Calculated properties

When In2Te (C2/m) is calculated with mBEEF, the DOS within ~0.2 eV of E_F is 0.216 states/eV per atom.